| formula | space group | system | theory | magnetic moment [μB/atom] |
|---|---|---|---|---|
| TiNbO$_{4}$ | #119 | - | PBEsol | 0.09 |
| CoRhAl | P3m1 | - | revPBE | 0.36 |
| (110)-oriented FePtNi$_{2}$ surface | #47 | d$_{slab}$ = 8.4 Å | LDA | 1.13 |
| ScFeCl$_{6}$ | - | 2D form | HSE03 | 0.62 |
| (100)-oriented D022 vanadium trialuminide surface | - | d$_{slab}$ = 3.8 Å | PBE | 0.40 |
| CoAg | R-3m | (11-20) surface, 6.8 Å film | PBE | 0.89 |
| (110)-oriented NiFe surface | #123 | d$_{slab}$ = 5.1 Å | PBE | 1.78 |
| tantalum (Ta) | - | (001)-oriented slab, t ≈ 13 Å, outermost Ta atoms replaced with Fe | PBEsol | 0.43 |
| Fe3Sn | P63/mmc | (0001) surface, 8.5 Å film | PBE | 1.69 |
| CaCr$_{2}$S$_{4}$ | #227 | - | PBE | 0.86 |
| L12 MnNi3 | Pm-3m | (111) surface, 8.2 Å film | LDA | 1.35 |
| Na2FeCdAs2 | P-4m2 | - | PBEsol | 0.57 |